Simulation summary

- ordered LuIn₀.₅Ga₀.₅O₃ (space group #187): r²SCAN harmonic mean of the directional hole effective masses 1.282 m_0
- SrRuO₃ (space group #12): GGA-PBE ΔE_f -1.79 eV atom⁻¹
- In2GaAlSbAs3 (space group Pmm2), +2% uniaxial strain along [010]: PET-OMAD-S (machine-learned potential) V/N 27.1 Å³/atom
- ScCu2GaO4 (space group P-3m1): PBE0 calculated min. direct gap 4.149 eV
- NbW (space group #221): SevenNet-0 (machine-learned potential) bulk modulus B 248 GPa
- ordered Ga₀.₅Al₀.₅N (space group #156), +3% isotropic strain within the (0001) plane: GGA-PBE (remark: doubtful: it includes the strain energy of another functional's geometry) strain energy per atom 8.321 meV/atom
- ordered In₀.₇₅Al₀.₂₅P₀.₅As₀.₅ (space group #8), +4.5% isotropic strain within the (100) plane: HSE06@PBE (remark: doubtful: the step to a band edge, which was taken from another method's bands, may not hold here) calculated band gap 0.52 eV
- CoPtAl₂ (space group #123): GGA-PBE V/N 13.3 Å³/atom